First-principles data

| Compound | Symmetry | Case | Theory | Remark | Result |
|---|---|---|---|---|---|
| Al4S4BrClI2 | P1 | - | HSE06+D3 | doubtful | harmonic mean of the directional hole effective masses 0.708 m0 |
| Cs₃K₂AgSb₂ | R3̄m | (101̄0)-plane biaxial strain: -1.2% | DFT-PBEsol | - | m_e* 0.19 m0 |